Computed values

When CaAgZn (C2/m) (-1.5% biaxial strain in the (001) plane) is calculated with GGA-PBEsol, the average DOS within approximately ±0.2 eV of the Fermi level is 0.550 states/eV per atom, the strain energy is 3.082 meV per atom and the average in-plane normal stress (+ tensile, − compressive) is -1.381 GPa.

When SnSi$_3$C$_4$ (Amm2) (+1.6% uniaxial strain along [100], other dimensions held) is calculated with GGA-PBEsol, the wavenumber of the lowest-lying optical phonon at the Brillouin zone centre (negative if imaginary) is 153.1 cm^-1.

When SnPtS$_4$ (P3m1) is calculated with rVV10, the CBM effective mass is 0.55 m₀.

When VCl$_2$ (C2/m) is calculated with LDA (VWN)+U, the magnetic moment per atom is 0.00 μB per atom.

When the tantalum molybdenum rhenium sulfide TaMo2ReS8 (Pmm2, no. 25) (biaxial ε∥ = +2%, (010) plane) is calculated with PET-MAD-S 1.6+D3(BJ) (machine-learned potential), the volume per atom is 18.6 Å3/atom.

When body-centered cubic Na is calculated with GGA-PBEsol, the incompressibility is 8 GPa. Experimentally, it has a bulk modulus of 6.3 GPa (bcc).

When TaV$_3$O$_8$ (Cmmm) is calculated with GGA-PBEsol, the maximum distance from Ta to its first-shell neighbors is 1.997 Å.

We ran PET-OMat-S (machine-learned potential) on ZrVN$_2$ (P-6m2) (remark: without LO-TO splitting) and found that its highest Γ-point phonon frequency is 667 cm^-1.

We ran DFT-LDA on VMo4Si10 (I4/mmm) and found that its average DOS within approximately ±0.4 eV of the Fermi level is 0.208 states/eV per atom.

When calcite-type ScBO$_3$ is calculated with vdW-DF-cx, the CBM effective mass is 1.51 m₀.

We ran GGA-PBEsol on Hf$_2$Ta$_3$C$_5$ (R-3m) (-1% biaxial strain in the (0001) plane) and found that its volume per atom is 11.2 Å3/atom.

We ran GGA-PBEsol on MgCuAl$_4$O$_8$ (F-43m) (remark: doubtful) and found that its average DOS within approximately ±0.4 eV of the Fermi level is 0.239 states/eV per atom and its spin polarization ratio near the Fermi energy is -77.01 %.